YZrTaO₆ (P312, no. 149)
functional: PBE0
calculated minimum direct energy gap: 6.51 eV
density ρ: 6.38 g/cc

YW₂O₆ (Pmc2₁, no. 26)
functional: r2SCAN meta-GGA
formation enthalpy: -2.59 eV per atom

CaNi₂As₂ (I4/mmm, no. 139)
functional: DFT (PBEsol)
volume: 16.0 Å3/atom

Ag₃AuIn₂Ga₂Te₈ (P-4, no. 81), temperature: 900, bands: hse06, carriers: holes, doping: 19
functional: strained cells' stresses (r2SCAN+rVV10)
longitudinal modulus used as AMSET input: 70 GPa

Sr2AuSb (Fm-3m), temperature: 300, bands: hse06, carriers: electrons, doping: 19
functional: strained cells' stresses (r2SCAN+rVV10)
longitudinal modulus used as AMSET input: 77 GPa

CaMg₂WN₄ (Pmn2₁, no. 31)
functional: HSE06 hybrid DFT
calculated band-gap energy: 4.39 eV

ZnAlON (P4₁2₁2, no. 92)
functional: r2SCANh
static k value: 22.5

zinc-blende SnC (F-43m)
functional: HSE06+D3
volume: 15.5 Å3/atom

dysprosium sulfide fluoride (P4/nmm, no. 129)
functional: HSE06 hybrid DFT
remark: 4f levels left out
calculated band-gap energy: 2.16 eV

lithium bromide (P6₃/mmc, no. 194), (10-11)-oriented surface
functional: r2SCAN meta-GGA
surface energy σ: 0.23 J/m²

nitryl fluoride (Aea2, no. 41), (2 1 1)-oriented surface
functional: r2SCAN+rVV10
surface energy σ: 0.05 J/m²

AgAuGaAlTe₄ (I-4, no. 82), temperature: 300
functional: Boltzmann equation in PBEsol
mean κL at 300 K (BTE, PBEsol): 1.04 W m-1 K-1
lattice thermal conductivity along the least conductive direction at 300 K (BTE, PBEsol): 0.94 W m-1 K-1
κL,max/κL,min at 300 K from the PBEsol phonon BTE: 1.16
average phonon linewidth-to-frequency ratio at 300 K from the Boltzmann transport equation with PBEsol: 4.31 %
κC/(κP + κC) at T = 300 K (PBEsol phonon BTE): 8.27 %

HgTa₃O₇F₃ (Amm2, no. 38)
functional: r2SCAN, without spin-orbit coupling, over all directions
electron band mass: 0.68 m₀

Ag₃Au₃Ge₁₀P₁₂ (R3m, no. 160)
functional: r2SCAN meta-GGA
bulk modulus: 77 GPa

TiN₂O₂F₆ (P-3m1, no. 164)
functional: BSE on r2SCAN
O K-edge linear dichroism: 14.65 Mb
BSE core-exciton binding energy of the first O K-edge peak: 6.5 eV

Nb5Si3 (I4/mcm)
functional: r2SCAN with the coupling to phonons
Sommerfeld coefficient γ (r2SCAN, SOC-corrected where applicable): 13.67 mJ/(mol K²)

NaMgScTeSe₂ (Imm2, no. 44), (0 1 0)-oriented surface
functional: r2SCAN meta-GGA
E_vac − E_VBM: 4.31 eV

Cu₂Se₃ (Fdd2, no. 43)
functional: r2SCAN+rVV10
width of the hyperbolic energy window: 0.00 eV
chroma C*: 3
CIELAB lightness: 72
color coordinate a*: 3
CIELAB b*: -1
lowest principal plasma energy: 1.65 eV

Na₃In₂Hf₄N₈F (P-3m1, no. 164), (01-16)-oriented surface
functional: r2SCAN meta-GGA
surface energy σ: 1.16 J/m²

HfMn2Co4Si (P4/mmm)
functional: r2SCAN meta-GGA
maximum local magnetic moment: 3.32 Bohr magnetons
saturation magnetisation μ_0M_s: 1.20 T
magnitude of the spin polarization at the Fermi level: 73 %
ferromagnetic stabilization energy relative to the lowest competing magnetic order: 210 meV per magnetic atom

lanthanum oxide bromide (P4/nmm, no. 129)
functional: r2SCAN meta-GGA
bulk modulus: 42 GPa

ZnTeSe₂ (I-43m, no. 217)
functional: HSE06 hybrid DFT
calculated minimum direct energy gap: 1.41 eV

PtSnS₄ (P-3m1, no. 164)
functional: r2SCAN+rVV10
bulk modulus: 43 GPa

VRu₂Rh₈Ir (P4/mmm, no. 123)
functional: r2SCAN meta-GGA
density ρ: 12.87 g/cc
formation energy ΔEcp relative to the most competing phases: 3 meV atom⁻¹
cohesive energy: 5.82 eV per atom
electronic DOS g(EF): 0.90 per eV per atom